First-principles data

ordered PtSe1.2Te0.8 (P-3m1) by HSE06+D3(BJ) (remark: doubtful: it includes the strain energy of another functional's geometry) -> ΔHf -0.43 eV/atom
TaMo8 (I4/mmm) by EAM (force field) -> K0 255 GPa
Ba3Ta2CrO9 (P-3m1), +2% uniaxial strain along [0001] by LDA -> net spin moment 0.13 μB per atom
Ti2SnPtS8 (P2/m), ε_biax = +1% in the (001) plane by rev-vdW-DF2 -> V/N 20.1 Å3/atom
Ba2Pd6GaAs (R-3m), -0.5% uniaxial strain along [0001] by r2SCAN+rVV10 (remark: doubtful: the average over energy may be far from the value at the Fermi level itself, and can even change the other way) -> average DOS within approximately ±0.2 eV of the Fermi level 0.289 states/eV per atom
iron trigallide (P4_2/mnm), [100]–[001] shear strain: +2.25% by PET-OMat-S (machine-learned potential) -> E(ε) − E(0) 2.041 meV per atom, τ 1.823 GPa
ordered Mg0.25Cd0.5Hg0.25Te (P3m1), ordered P3m1 structure with 10% unlike-atom pairs by r2SCAN -> total energy with respect to the P3m1 configuration with 20% unlike-atom pairs -0.895 meV per atom
Co3Ni2Cu (P3m1) by BLYP -> net spin moment 1.00 μB per atom
ordered Li4Sn0.5Ge0.5O4 (Amm2) by MACE-MPA-0 (machine-learned potential) -> V/N 10.6 Å3/atom
MnC18N5H16O4 (P-1), +1.5% uniaxial strain along [001] by r2SCAN (remark: doubtful) -> direction-averaged hole mass mh (harmonic mean) 1.446 m_e
La2Ni2In (P4/mbm), (100) plane strained biaxially by +3.6%, remaining dimensions unchanged by r2SCAN -> average DOS within approximately ±0.2 eV of the Fermi level 0.755 states/eV per atom, E(ε) − E(0) 23.99 meV per atom, average in-plane stress (tensile positive) 4.481 GPa
Mg3ZnN2O (P4/mmm) by HSE06 -> theoretical minimum direct band gap 1.353 eV, VRH shear modulus G 70.08 GPa, E_VRH 178.3 GPa, elastic tensor component C11 278.0 GPa, elastic tensor component C12 18.07 GPa, elastic tensor component C13 65.68 GPa
Co3Sb (Pm-3m) by vdW-DF-cx (remark: without LO-TO splitting) -> highest Γ-point phonon frequency 282 cm^-1
Ru2Ni3 (Immm) by LDA (remark: doubtful: it includes the strain energy of another functional's geometry) -> ΔHf 0.13 eV/atom
BeHg4Se3S2 (Imm2) by r2SCAN -> ΔHf -0.32 eV/atom
Cr3Si-type Mo3Al by r2SCAN (remark: doubtful: the average over energy may be far from the value at the Fermi level itself, and can even change the other way) -> average DOS within approximately ±0.2 eV of the Fermi level 0.444 states/eV per atom